| Crystal | Space group | System | Theory | Remark | Result | experiment |
|---|---|---|---|---|---|---|
| BaMgLa2O5 | Immm | neutral Va_Ba defect, simulation box of 45 atoms | r2SCAN meta-GGA | - | theoretical widest gap near the Fermi level 3.539 eV; theoretical gap between filled and empty levels 0.000 eV | - |
| In3Al2N5 | Imm2 | neutral In vacancy (site 2 of 2), 30-atom cell | DFT (PBEsol) | doubtful | theoretical widest gap near the Fermi level 0.201 eV | Al0.40In0.60N (alloy, P63mc): optical gap 2.3 eV (film, 298 K, apparent gap, high residual carrier concentration, optical transmittance) |
| triclinic CuWO4 | - | - | revM06 | not the ground state; doubtful | theoretical widest gap near the Fermi level 5.444 eV | band gap 2.25 eV |
| In6Ga2As5Sb3 | Cm | - | r²SCAN0 | - | theoretical widest gap near the Fermi level 1.045 eV; theoretical gap between filled and empty levels 1.045 eV | - |